Formula & Space group & Case & Method & Remark & Result \\
\hline
rhombohedral PtSi64 & R-3m, No. 166 & H_{i} & DFT (r2SCAN) & may include the filling of a band & interstitial hydrogen binding energy -0.80 eV \\
orthorhombic Ni5GaAl2 & Cmmm, No. 65 & - & DFT (r2SCAN) & - & mean E_vac for a set of vacancies 1.27 eV \\
monoclinic CaGe3Se4 & Pm, No. 6 & - & G0W0 with spin-orbit coupling & - & computed VBM–CBM gap 0.98 eV \\
rhombohedral Pt9Ag17As & R3m, No. 160 & - & DFT (PBEsol) & - & V/N 16.0 A^3/atom \\